DFT results

## Zn17Y2 [R-3m, No. 166], +2.4% biaxial strain in the (0001) plane, other dimensions held
BEEF-vdW results
reflectance (589 nm): 72.69 %
RI at 589 nm: 3.112
imaginary refractive index (589 nm): 5.355
RI at 193 nm: 0.259
imaginary refractive index (193 nm): 1.905

## IrLiF6 [R-3m, No. 166]
PBEsol results
reflectance (589 nm): 13.21 %
RI at 589 nm: 2.142
imaginary refractive index (589 nm): 0.030
RI at 193 nm: 2.341
imaginary refractive index (193 nm): 0.597

## 1T-PdSe2
r2SCAN results
reflectance (589 nm): 64.38 %
RI at 589 nm: 3.276
imaginary refractive index (589 nm): 4.302
RI at 193 nm: 1.436
imaginary refractive index (193 nm): 0.668

## Ga2CdCoSr [P4/mmm, No. 123]
PBEsol results
reflectance (589 nm): 53.89 %
RI at 589 nm: 4.069
imaginary refractive index (589 nm): 3.098
RI at 193 nm: 0.863
imaginary refractive index (193 nm): 1.959